DFT results

orthorhombic CuAl7 (space group Cmmm), neutral antisite copper on the aluminum sublattice (next to 12 Al), 32-atom cell, Cu-rich by PET-OMat-S (machine-learned potential) => formation enthalpy -0.12 eV
triclinic CdHgSe2 (space group P1), neutral selenium vacancy (site 4 of 6), 24-atom cell, from the pure elements by r2SCAN+D4 (remark: doubtful: it includes the strain energy of another functional's geometry) => formation enthalpy 1.65 eV
hexagonal IrCo3 (space group P-6m2), neutral cobalt vacancy (next to 9 Co and 3 Ir), 36-atom cell, Co-rich by GGA-PBEsol => formation enthalpy 1.98 eV
tetragonal Ge3Si (space group P-4m2), neutral silicon vacancy, 32-atom cell, Ge-rich by AM05 (remark: doubtful: it includes the strain energy of another functional's geometry) => formation enthalpy 2.69 eV